## CuAl2 (I4/mcm), randomly placed Ga atoms on Al sites, 6.2 per 100 lattice sites, or 9% of the Al sites
DFT (PBEsol) results
root mean square deviation (RMSD) of atomic positions from the lattice sites: 0.02 Å
largest eigenvalue of the strain tensor relative to the volume-matched perfect crystal, in any cell, accurate to within 2 points: 0.8 %

## W (Im-3m), randomly placed Zr atoms on W sites, 12.0 per 100 lattice sites
DFT (PBEsol) results
root mean square deviation (RMSD) of atomic positions from the lattice sites: 0.05 Å
largest eigenvalue of the strain tensor relative to the volume-matched perfect crystal, in any cell, accurate to within 2 points: 0.2 %

## zirconium disilicide (ZrSi2) (Cmcm), randomly located oxygen interstitial defects (O_i), 5.9 defects per 100 lattice sites
DFT (PBEsol) results
root mean square deviation (RMSD) of atomic positions from the lattice sites: 0.15 Å
largest eigenvalue of the strain tensor relative to the volume-matched perfect crystal, in any cell, accurate to within 2 points: 1.5 %
average number of Si neighbors per interstitial atom: 2.2
average number of Zr neighbors per interstitial atom: 2

## nickel monoaluminide (NiAl) (Pm-3m), rhodium atoms randomly occupying nickel lattice sites, defect-to-lattice-site ratio 11.8:100, corresponding to 24% of the nickel positions
DFT (PBEsol) results
root mean square deviation (RMSD) of atomic positions from the lattice sites: 0.05 Å
largest eigenvalue of the strain tensor relative to the volume-matched perfect crystal, in any cell, accurate to within 2 points: 0.4 %